| formula | symmetry | theory | volume [Å³ per atom] |
|---|---|---|---|
| NaAu3S2 | P-3m1 | r2SCAN+rVV10 | 24.2 |